trigonal TiMoTaC₃ in P3m1, external pressure of 8 GPa / vdW-DF3-opt2 / atomic volume 10.2 Å³ per atom